Computed values

Mn₃MgTe₄ (space group P4̄m2, No. 115)
functional: r²SCAN+rVV10
Pugh's ductility index (B/G): 3.44
longitudinal sound velocity vL: 3.53 km/s
speed of sound (transverse waves): 1.61 km/s
mean acoustic wave velocity: 1.82 km/s
TD: 172 K
minimum phonon thermal conductivity: 0.38 W/m·K

La2ZnIn (space group P4/mmm)
functional: DFT-r2SCAN
C_abs/V of a small sphere in water (400–700 nm): 17 μm²/μm³
C_abs/V of a small sphere in water (700–1350 nm): 4.4 μm²/μm³

MnCo3Zn (space group Cmcm)
functional: DFT-r2SCAN
average volume per atom: 11.7 Å^3/atom

GaAg₅Te₆ (space group C2/m, No. 12)
functional: r²SCAN+rVV10
zz component of the Ga electric-field-gradient tensor in its principal axis system: 3.05 ×10²¹ V/m²
asymmetry parameter η of the Ga EFG tensor: 0.03
magnitude of CQ(Ga): 12.6 MHz
frequency of the uppermost Ga NQR line: 6.31 MHz